| compound | case | method | remark | result |
|---|---|---|---|---|
| MoS₂ (2H polytype, P63/mmc) containing 3.7×10²⁰ Zr atoms per cm³ on 2% of its Mo lattice sites | bulk layered crystal, periodic array of neutral dopants, at the undoped r2SCAN+rVV10 lattice, no spin-orbit coupling | LAK on r2SCAN+rVV10 geometries | not checked against measurements; its carriers just fill a band of the ordered array, and might be free in a random alloy | E_c(K) − E_CBM in the undoped host 0.038 eV; doped-minus-undoped energy of the conduction valley at K relative to the conduction band edge 0.009 eV |
| MoTe₂ (2H polytype, P63/mmc) containing 5.4×10²⁰ C atoms per cm³ on 2.08% of its Te lattice sites | bulk layered crystal, periodic array of neutral dopants, at the undoped r2SCAN+rVV10 lattice, no spin-orbit coupling | TASK on r2SCAN+rVV10 geometries | not checked against measurements | E_c(K) − E_CBM in the undoped host 0.027 eV; doped-minus-undoped energy of the conduction valley at K relative to the conduction band edge -0.037 eV; depth of the K hole valley below the top of the valence band in the undoped host 0.040 eV; change on doping of the energy by which the K valence valley sits below E_V -0.083 eV |